Computed values

L12 Pt3Sn (space group Pm-3m), neutral Sn vacancy / r²SCAN with the RPA's correction / Sn vacancy formation energy with RPA correction: 3.01 eV